compound & space group & system & method & remark & result \\
\hline
Fe2MnLa2 & C2/m & - & r²SCAN + SOC & - & La orbital magnetic moment (spin quantization axis along b) -0.014 μB; Mn orbital magnetic moment (spin quantization axis along b) -0.011 μB; Fe orbital magnetic moment (spin quantization axis along b) 0.045 μB; μ_orb of La (spins ∥ [1 0 0.89]) -0.008 μB; μ_orb of Mn (spins ∥ [1 0 0.89]) 0.002 μB; μ_orb of Fe (spins ∥ [1 0 0.89]) 0.045 μB \\
AuRuBa2N & P4/mmm & - & r²SCAN+rVV10 & - & Au-site Vzz 2.56 ×10²¹ V/m²; asymmetry parameter of the electric field gradient at Au 0.00; magnitude of e²qQ/h at the Au site 33.8 MHz; highest ν_NQR(Au) 16.9 MHz \\
GeNb2O6 & Cc & W-on-Nb substitution, 4a site at x = 0.33, y = 0.26, z = 0.02, growth conditions giving the lowest defect formation energy & r²SCAN with HSE06 band edges & further charges may be stable & defect formation energy at the valence band maximum (q = +1) -1.40 eV; defect formation energy at the valence band maximum (q = 0) 0.69 eV \\
FeSrBa2O6 & Fm-3m & - & HSE06 & - & size of the largest magnetic moment inside any iron atomic sphere 2.68 μB; size of the largest magnetic moment inside any oxygen atomic sphere 0.19 μB \\
AlFe6Zr5 & Immm & - & r²SCAN + SOC & - & MCA constant 0.0085 MJ/m³; magnetic anisotropy energy (MAE) 0.0017 meV per magnetic atom \\
Hf3Ba4O10 & I4/mmm & O self-interstitial, in the growth limit that most favours this defect & r²SCAN with HSE06 band edges & - & energy of defect formation with the Fermi level at the gap centre 1.10 eV \\
AgIrMg4La2 & Amm2 & 193Ir Mössbauer parameters & r2SCAN & - & quadrupolar splitting for Ir 5.08 mm/s; Ir-site Vzz 30.4 ×10²¹ V/m²; asymmetry parameter of the electric field gradient at Ir 0.72 \\
IrMgO4 & P2_1/c & - & r2SCAN & - & Ir-site Vzz -32.2 ×10²¹ V/m²; asymmetry parameter of the electric field gradient at Ir 0.07 \\
Pt6NiCr & P4/mmm & - & r²SCAN + SOC & - & Ni orbital moment for magnetization along the c axis 0.016 μB; orbital moment of Ni for a-axis magnetisation 0.007 μB \\
Sc4AuSe3 & P2/c & 197Au Mössbauer parameters & r2SCAN & - & quadrupolar splitting for Au 2.27 mm/s; Au-site Vzz 19.0 ×10²¹ V/m²; asymmetry parameter of the electric field gradient at Au 0.90 \\
IrRh9Mo2 & P-1 & - & r2SCAN & - & Ir-site Vzz 2.47 ×10²¹ V/m²; asymmetry parameter of the electric field gradient at Ir 0.19 \\
monolayer PbI2 on Nb2CS2 & - & - & r²SCAN+rVV10 with HSE06 band edges & this method failed a lab check: a barrier's change between two contacts, against spectra & Schottky barrier Φn 1.45 eV \\
ZnAuLaSr & P4mm & - & r2SCAN & - & Au-site Vzz -13.5 ×10²¹ V/m²; asymmetry parameter of the electric field gradient at Au 0.00; magnitude of e²qQ/h at the Au site 179 MHz; highest ν_NQR(Au) 89.3 MHz \\
NpNdO4 & R-3m & - & r2SCAN & 4f levels left out & formation energy with SOC -3.593 eV/atom \\
amorphous Si0.4N0.4O0.2 & - & F-on-N substitution, ⟨…⟩ over sites & HSE06 & this method missed its lab check in oxides; a learned potential made the glass; often inside a band & vertical CTL (+1 → +2) vs. VBM -0.19 eV; vertical trap depth below the conduction band edge for q = +1 → +2 4.89 eV \\
Au2GeSb & R-3m & 197Au Mössbauer parameters & r2SCAN & - & quadrupolar splitting for Au 0.12 mm/s; Au-site Vzz 1.16 ×10²¹ V/m²; asymmetry parameter of the electric field gradient at Au 0.00 \\
Ni2Ba2Ge & R-3m & - & r²SCAN+rVV10 & - & asymmetry parameter of the electric field gradient at Ba 0.00; asymmetry parameter of the electric field gradient at Ge 0.00 \\
sodium sulfate-V & - & evaluated at temperature T = 300 K & r2SCAN & - & lattice thermal conductivity 2.1 W/(m K); isotopically pure lattice thermal conductivity 2.2 W/(m K); lattice contribution to the thermal conductivity with 100 nm grains 1.9 W/(m K); lattice thermal diffusivity (D_lat) 0.92 mm²/s; heat-capacity-weighted anharmonic linewidth (% of frequency) 3.9 \\
fergusonite LaNbO4 & C2/c & Cl on O's site, site 8f at 0.24 0.47 0.18, in the growth that favours it most & r²SCAN with HSE06 band edges & further charges may be stable & defect formation energy at the valence band maximum (q = +1) -1.99 eV \\
Ti6CoNi5 & C2/m & - & r²SCAN + SOC & - & μ_orb of Co (spins ∥ [0.12 0 1]) 0.048 μB \\
KHoS2 (10-14) [R-3m]/PbSe (110) [Fm-3m] heterojunction & - & - & r²SCAN+rVV10 with HSE06 band edges & 4f levels left out; this method missed its lab check & conduction band offset ΔEc (positive if lower in the substrate) 1.73 eV \\
amorphous Al2O3 & - & Cr on Al's site & HSE06 & this method missed its lab check; a learned potential made the glass & spread (1σ) across sites of the vertical defect level above Ev for charge +2 to +1 0.18 eV; spread (1σ) across sites of the vertical defect level above Ev for charge +1 to 0 0.79 eV; spread (1σ) across sites of the vertical defect level above Ev for charge -1 to 0 0.68 eV \\
Ba2Pd4AuSb3 & P-4m2 & 197Au Mössbauer spectrum & r2SCAN & - & quadrupolar splitting for Au 1.67 mm/s; Au-site Vzz 15.8 ×10²¹ V/m²; asymmetry parameter of the electric field gradient at Au 0.00 \\
Pt3Ba7 & P6_3mc & - & r2SCAN & - & number of electrons outside the atoms per formula unit 0.08 \\